DFT results

A recoil event initiated on the tellurium sublattice of Sb2Te3 (diantimony tritelluride) (tetradymite structure, PKA bonded to 3 Sb, 140-atom supercell at 0 K, r2SCAN+rVV10 lattice, recoil about 3° off a bond axis, pointing toward that neighbour, 3° from the nearest bond direction, 53° from the c axis, impact parameter 0.2 Å with the Sb atom 3.0 Å ahead, single trajectory at 35.7 eV recoil energy) was studied in HSE06 on r2SCAN geometries (remark: not checked against measurements; may depend on the cell's size, as an interstitial ended nearer an image of its vacancy; a replacement chain ran right across the periodic cell, so a large crystal's damage may differ), where its excess energy of the relaxed damaged cell over the undamaged cell equals 3.81 eV.
Within r2SCAN molecular dynamics, a recoil event initiated on the nitrogen sublattice of BN (boron nitride) [#216] (PKA bonded to 4 B, 184-atom supercell, 0 K, recoil along [0.32 -0.48 1], 26° from the direction to a bonded neighbor, impact parameter 0.6 Å relative to the N atom 4.4 Å ahead) (remark: not checked against measurements) is found to have a total formation energy of the relaxed defects left by a recoil of 56.3 eV of 15.37 eV and a total formation energy of the relaxed defects left by a recoil of 61.6 eV of 15.37 eV.
Within DFT (r2SCAN), a recoil event initiated on the oxygen sublattice of InGaZnO4 (indium gallium zinc oxide) (layered, Ga/Zn-ordered structure, axes b < a < c, bonded to 3 In and 1 Zn, 182-atom cell at 0 K, kicked about 3° off [010], 43° from pointing at a bonded neighbour, on a line that passes 0.2 Å from the O atom 3.3 Å ahead, one trajectory after a recoil of 14.3 eV) (remark: not checked against measurements; may depend on the k-points and the cell's size) is found to have an excess energy of the relaxed damaged cell over the undamaged cell of 6.12 eV.
A recoil event initiated on the gallium sublattice of GaSb (gallium(III) antimonide) [#216] ([-1 -0.72 0.65] recoil in a 144-atom cell at 0 K, 4-fold Sb coordination, launched 11° from the vector to a bonded neighbour, initial line of flight passing 0.5 Å from the Sb atom 2.6 Å ahead) was studied in r2SCAN molecular dynamics (remark: not checked against measurements), where its total formation energy of the relaxed defects left by a recoil of 15.7 eV equals 5.91 eV and its total formation energy of the relaxed defects left by a recoil of 17.2 eV equals 5.91 eV.
A recoil event initiated on the phosphorus sublattice of GaP (gallium monophosphide) [#216] (PKA bonded to 4 Ga, 144-atom supercell, T = 0 K, recoil about 3° off [-1-1-1] and 3° from the direction to a bonded neighbor, impact parameter 0.1 Å with the Ga atom 2.4 Å ahead, single trajectory at a PKA energy of 14.3 eV) was studied in RPBE on r2SCAN geometries (remark: not checked against measurements), where its excess energy of the relaxed damaged cell over the undamaged cell equals 5.65 eV.
Within RPBE on r2SCAN geometries, a recoil event initiated on the gallium sublattice of ordered In0.5Ga0.5As (CuAu-ordered zinc blende, PKA bonded to 4 As, 144-atom supercell, 0 K, recoil ≈3° off [-1-1-1], 68° from the nearest bond direction, impact parameter 2.2 Å to the In atom 3.5 Å ahead, single trajectory at E_PKA = 7.57 eV) (remark: not checked against measurements) is found to have an excess energy of the relaxed damaged cell over the undamaged cell of 3.88 eV.